the RPA on formation and cohesion (on r2SCAN's orbitals) gives orthorhombic YNiAl2 (Cmcm, No. 63) a formation energy by the RPA of -0.67 eV per atom and a cohesive energy by the RPA of 4.42 eV per atom.
the RPA on formation and cohesion (on r2SCAN's orbitals) gives cubic CuNi2O4 (Fd-3m, No. 227) a formation energy by the RPA of -0.87 eV per atom and a cohesive energy by the RPA of 3.96 eV per atom.